{"compound": "YAl3N4", "space_group": "Cm", "system": "Re on Al's site, an ordered alloy, on the 2a site with 4 N neighbours at a mean 1.96 Å, with the pure elements as reservoirs", "method": "hybrid DFT (HSE06)", "remark": "a hybrid suits this metal reservoir poorly; not checked against measurements", "formation energy ΔEf with the Fermi level at the center of the bandgap [eV]": 4.47, "energetically most favorable charge state, Fermi level halfway between VBM and CBM [e]": 2, "defect formation energy at the valence band maximum (q = +4) [eV]": -1.11, "defect formation energy at the valence band maximum (q = +3) [eV]": -0.39, "defect formation energy at the valence band maximum (q = +2) [eV]": 0.74, "defect formation energy at the valence band maximum (q = +1) [eV]": 2.96}
{"compound": "distorted form of the adsorbate-free c-TaN(100) surface", "system": "surface N atom (bonded to 4 Ta, and to Si of the adsorbate; 0.3 Å above the adsorbate-free surface's top heavy atom) beside intact adsorbed SiH2Cl2, surface concentration Γ = 0.65 nm⁻²", "method": "r2SCAN+rVV10", "remark": "the thin slab distorts; the surface is metastable, as it has a lower form; at best metastable, as a reacted form is lower", "N-Ta bond length (min) [Å]": 2.25, "maximum bond distance r_max(N–Ta) [Å]": 2.29, "interatomic distance of the N-Si bond (substrate to adsorbate) [Å]": 1.75}
{"compound": "HfO2 layer on the (001) surface of silicon", "system": "O atom (bonded to 1 Si at 1.63 Å and 1 Hf at 1.98 Å with an angle of 148°; 3.2 Å from the defect's centre; 0.9 Å into the amorphous HfO2 from the interface) at a Si dangling bond (backed by three Si) (charge -1; 0.3 Å into the Si from the interface) in a stack", "method": "hybrid DFT (HSE06)", "remark": "one small model of the interface", "q_IAO(O) in the ground state [e]": -0.85}
{"compound": "Zr_Pt in the outermost atomic layer of Pt(111)", "method": "BEEF-vdW on rescaled rev-vdW-DF2 geometries", "remark": "the same calculation in rev-vdW-DF2 missed its lab check on pure metals", "energy to replace one platinum atom with zirconium using the elemental solids as reservoirs [eV]": -3.68, "segregation energy relative to the equivalent site 4.6 Å below the surface (negative if this site is favored) [eV]": 0.64}
{"compound": "rs-CaO (16-f.u. supercell, 8 Ca replaced with Be)", "system": "P1, one SQS, σij = 0, pseudocubic frame with a ≤ b ≤ c", "method": "PBEsol on r2SCAN+rVV10 geometries", "remark": "this method missed its lab check; the rock-salt cell is probably only metastable; the rock-salt cell is partly reconstructed", "ε∞ along a": 3.28, "bb component of the electronic dielectric tensor": 3.32, "ε^∞_cc": 3.32}
{"compound": "aqueous cleavage, by acid hydrolysis with H3O⁺, of the Sn-O bond of Sn(OH)3-OSi(OH)3 in a cluster model of tin silicate", "system": "3 additional explicit water molecules, 1 M etchant, hydrolysis", "method": "LC-ωPBE-D3(BJ)/SMD//B3LYP-D4", "remark": "this method missed its lab check; includes the metal's uptake of water; the metal may hold too few waters; forms with a further bridge, which can be much lower, were left out", "Gibbs free energy change from the separated reactants to the product complex at 25 °C [kJ/mol]": -17.5}
{"compound": "gas-phase dissociative electron attachment e⁻ + TeMe(NHtBu) → TeMe⁻ + NHtBu", "method": "ωB97M-V//ωB97X-D3(BJ)", "remark": "not checked against measurements", "reaction threshold energy from thermochemistry at 0 K [eV]": 0.38}
{"compound": "ordered Hf0.5Zr0.5O2", "space_group": "No. 7", "system": "Hf-site Ti complexed with Zr-site Al, ferroelectric orthorhombic phase with alternating (001) planes of Hf and Zr, q = 0, S = 1/2, near-C1 symmetry", "method": "hybrid DFT (HSE06)", "remark": "a lower, rearranged state exists", "N↑ − N↓ summed over all Al atoms [electrons]": -0.01, "N↑ − N↓ summed over all Hf atoms [electrons]": -0.01, "N↑ − N↓ summed over all O atoms [electrons]": 1.03, "N↑ − N↓ summed over all Ti atoms [electrons]": 0.00, "N↑ − N↓ summed over all Zr atoms [electrons]": -0.01}